MnPt2Se6 (manganese platinum selenide) in P-31m was studied in DFT (r2SCAN), where its maximum atomic magnetic moment μ_max equals 3.25 Bohr magnetons, its magnetic polarization J equals 0.00 T and its energy of the lowest non-ferromagnetic order relative to the ferromagnetic state equals -11 meV per magnetic atom.
Within hybrid DFT (HSE06), spinel CuInSnS4 in Imma is found to have an n-type Fermi surface complexity factor Nv*K* from HSE06 of 2, an effective mass m* of electrons along the axis of smallest mass from the HSE06 hybrid functional of 0.40 m0, a HSE06 electron effective mass along the heaviest direction of 0.54 m0, a minimum same-k energy spacing from the lowest conduction band to the next near the conduction band minimum in HSE06 of 0.00 eV, an assured Fermi surface complexity factor for electrons from HSE06 of 2 and an assured DOS mass md* for electrons from HSE06 of 0.71 m0.
Within DFT (r2SCAN), RhCuGa2 intermetallic in Cmme is found to have an electrical resistivity due to phonon scattering at 300 K in the direction of highest conductivity (r²SCAN plus any spin-orbit coupling correction) of 19.81 uOhm cm.
Fe3Al2B2 in Cmmm was studied in DFT (r2SCAN), where its photon-energy span of the hyperbolic band equals 0.00 eV, its chroma C* equals 5, its CIE 1976 lightness (L*) equals 73, its a* value equals 4, its CIELAB yellow-blue coordinate b* equals 3 and its smallest principal value of ħω_p equals 1.90 eV.
Within DFT (r2SCAN), NaAuGe3 in I4mm is found to have a calculated Eg of 0.00 eV.
Within DFT (r2SCAN), RbCuHfSe3 (rubidium copper hafnium selenide) in P21/m is found to have a modulus of rigidity of 21 GPa and a Young's modulus (Y) of 52 GPa.
elpasolite K2NaCuF6 was studied in r²SCAN+U, where its atomic volume equals 13.7 Å³/atom.
Within r²SCANh, Li2Ti4O9 (lithium titanium oxide) in C2/m is found to have a ΔEf of -3.12 eV atom⁻¹.